{"compound": "amorphous AlN", "system": "Nb on Al's site, mean over sites", "method": "HSE", "remark": "this method failed its lab check in oxides; a learned potential made the glass; often metastable", "acceptor ionization energy (0/1-) [eV]": 3.34, "(0/1-) level's depth below the conduction band minimum [eV]": 0.18}